Within HSE06 on r2SCAN+rVV10 geometries, Hf0.5Zr0.5O2, polar orthorhombic phase (Pca21) ((001) film at -3% biaxial strain, one quasi-random Hf16Zr16O64 cell, uniform polarization reversal through the tetragonal structure) is found to have a calculated bandgap energy (at the transition state) of 5.94 eV.
monoclinic P21/c ZrO2 with 6.25% cation-site Mg doping and 3.12% of O sites vacant for charge compensation (clamped to the polar phase's (001) plane at -2% biaxial strain, in its own lowest orientation, one quasi-random Zr30Mg2O62 cell) was studied in HSE06 on r2SCAN+rVV10 geometries (remark: not checked against measurements), where its calculated bandgap energy (counting any defect levels) equals 5.29 eV.
anatase TiO2 with 1 Al for Ti and 1 Sb for Ti in 8 formula units (lowest arrangement found, stress-free, space group P-42m) was studied in HSE06 on r2SCAN+rVV10 geometries (remark: not checked against measurements), where its calculated bandgap energy equals 3.73 eV.
w-AlN:La with La at 33.3% of cation sites ((0001) film at +3% biaxial strain, one quasi-random Al32La16N48 cell) was studied in DFT-LDA (remark: the same calculation in HSE06 missed its lab check), where its calculated bandgap energy (counting any defect levels) equals 1.68 eV.
Within HSE06 on r2SCAN+rVV10 geometries, planar-constrained hexagonal h-AlN with 4.17% of the cations replaced by Dy (stress-free, one quasi-random Al46Dy2N48 cell) (remark: this method missed its lab check; 4f levels left out) is found to have a calculated bandgap energy (counting any defect levels) of 4.41 eV.
Within rev-vdW-DF2 with spin-orbit coupling, a PtSe2 monolayer on a polar single-layer CuInP2Se6 substrate (√3×√3 on 1×1 cells, rotated by 30°, the polar layer strained to fit, the polar layer's dipole towards PtSe2, which lies on its side with the Cu) (remark: not checked against measurements) is found to have a calculated bandgap energy of 0.93 eV.
zinc blende Al0.75Sc0.25N with Ge on 12.5% of the cation sites and compensating vacancies on 4.17% of the cation sites (stress-free, one quasi-random Al28Sc12Ge6N48 cell) was studied in r2SCAN+rVV10 (remark: the same calculation in HSE06 missed its lab check), where its calculated bandgap energy (counting any defect levels) equals 2.10 eV.
monoclinic P21/c HfO2 with 9.38% cation-site Be doping and 4.69% of O sites vacant for charge compensation (stress-free, one quasi-random Hf29Be3O61 cell) was studied in HSE06 hybrid DFT (remark: not checked against measurements), where its calculated bandgap energy (counting any defect levels) equals 5.26 eV.
Within HSE06 hybrid DFT, ferroelectric orthorhombic (Pca2_1) HfO2 with 4.69% uncompensated oxygen vacancies (per O site) (stress-free, Hf32O61 cell) (remark: not checked against measurements) is found to have a calculated bandgap energy (counting any defect levels) of 1.74 eV.
Within HSE06 on r2SCAN+rVV10 geometries, w-Al0.67Sc0.33N:Y with Y at 8.33% of cation sites ((0001) film at -3% biaxial strain, one quasi-random Al28Sc16Y4N48 cell, uniform polarization reversal through the layered hexagonal structure) is found to have a calculated bandgap energy (at the transition state) of 2.09 eV.
Within r2SCAN+rVV10, non-polar orthorhombic (Pbcn) Hf0.5Zr0.5O2 with Sc on 6.25% of the cation sites, compensating vacancies on 1.56% of the O sites and uncompensated vacancies on 1.56% of the O sites (stress-free, one quasi-random Hf15Zr15Sc2O62 cell) (remark: not checked against measurements; a structure wasn't relaxed in its final electronic state; an electronic state is unsure) is found to have a calculated bandgap energy (counting any defect levels) of 1.55 eV.
Within HSE06 on r2SCAN+rVV10 geometries, wurtzite GaN doped with Ge (12.5% of cation sites), charge-compensated by cation vacancies (4.17% of cation sites) (stress-free, one quasi-random Ga40Ge6N48 cell) (remark: this method missed its lab check) is found to have a calculated bandgap energy (counting any defect levels) of 2.17 eV.
Within HSE06 on r2SCAN+rVV10 geometries, the 180° domain wall on (21-30) in wurtzite ZnO (an IDB* with a kink every 2½ cells, whose step moves those kinks, at -2% biaxial strain across the polar axis) (remark: not checked against measurements; small changes of the gap are unreliable) is found to have a calculated bandgap energy (of a single domain, on the supercell's k-mesh) of 2.51 eV, a calculated bandgap energy (with the walls, on the supercell's k-mesh) of 2.52 eV, a VBM shift relative to a single domain of 0.03 eV and a conduction-band edge shift relative to a single domain of 0.04 eV.
wurtzite AlN with Sc on 41.7% of the cation sites ((0001) film at -2% biaxial strain, one quasi-random Al28Sc20N48 cell, lowest unconstrained path found for polarization reversal in 48 formula units) was studied in HSE06 on r2SCAN+rVV10 geometries, where its calculated bandgap energy (at the transition state) equals 4.06 eV.
wurtzite-structure GaN containing 12.5 at.% strontium and 12.5 at.% zirconium relative to total cations (stress-free, one quasi-random Ga36Sr6Zr6N48 cell) was studied in DFT (PBEsol) (remark: the same calculation in HSE06 missed its lab check), where its calculated bandgap energy (counting any defect levels) equals 0.85 eV.
brookite (TiO2)_8 containing 3 substitutional Ce at Ti positions (one quasi-random cell, stress-free, space group P1) was studied in HSE06 on r2SCAN+rVV10 geometries (remark: not checked against measurements; the brookite cell is partly reconstructed; the brookite cell's phonons weren't tested), where its calculated bandgap energy equals 3.36 eV.
Within DFT (PBEsol), Hf0.5Zr0.5O2 in the tetragonal P42/nmc structure with Al replacing 6.25% of the cations, charge-balanced by vacancies on 1.56% of the O sites (clamped to the polar phase's (111) plane at +2% biaxial strain, in its own lowest orientation, one quasi-random Hf15Zr15Al2O63 cell) (remark: not checked against measurements; the tetragonal cell is distorted, and is tetragonal only on average) is found to have a calculated bandgap energy (counting any defect levels) of 4.04 eV.
Within DFT-LDA, a rutile cell of 8 TiO2 formula units with substitution of 1 V for Ti and 1 N for O (lowest arrangement found, stress-free, space group Cm) (remark: not checked against measurements) is found to have a calculated bandgap energy of 1.58 eV.
layered hexagonal (held flat) Ga0.75Sc0.25N with compensating vacancies on 4.17% of the cation sites and compensating vacancies on 4.17% of the N sites (stress-free, one quasi-random Ga34Sc12N46 cell) was studied in HSE06 on r2SCAN+rVV10 geometries (remark: this method missed its lab check), where its calculated bandgap energy (counting any defect levels) equals 1.61 eV.
Within HSE06 on r2SCAN+rVV10 geometries, perovskite SrTiO3 with 1 Zr for Ti in 4 formula units ((001) film clamped to the lattice of LaNiO3, space group P4) (remark: not checked against measurements; for one orientation of the dopants) is found to have a calculated bandgap energy of 3.84 eV.
the 180° DW on (11-20) in wurtzite-type AlP (the armchair inversion boundary, at +3% biaxial strain across the polar axis) was studied in HSE06 on r2SCAN+rVV10 geometries (remark: not checked against measurements; small changes of the gap are unreliable), where its calculated bandgap energy (of a single domain, on the supercell's k-mesh) equals 2.51 eV, its calculated bandgap energy (with the walls, on the supercell's k-mesh) equals 2.43 eV, its VBM shift relative to a single domain equals 0.08 eV and its conduction-band edge shift relative to a single domain equals -0.01 eV.
Within HSE06 on r2SCAN+rVV10 geometries, tetragonal (P42/nmc) HfO2 with Y on 12.5% of the cation sites and compensating vacancies on 3.12% of the O sites (clamped to the polar phase's (001) plane at 0% biaxial strain, in its own lowest orientation, one quasi-random Hf28Y4O62 cell) (remark: not checked against measurements; the tetragonal cell is distorted, and is tetragonal only on average) is found to have a calculated bandgap energy (counting any defect levels) of 5.96 eV.
Within HSE06 on r2SCAN+rVV10 geometries, polar orthorhombic (space group No. 29, Pca2_1) ZrO2 containing V on 12.5% of cation sites and compensating cation-site vacancies on 3.12% of cation sites (stress-free, one quasi-random Zr27V4O64 cell) (remark: not checked against measurements) is found to have a calculated bandgap energy (counting any defect levels) of 3.57 eV.
Within RPBE//rev-vdW-DF2, NbI5 (P-1) (remark: has imaginary modes; on a k-mesh that can miss the band edges) is found to have a calculated bandgap energy of 0.76 eV. When NbI5 (phase not stated) is measured, the band gap is 1.0 eV.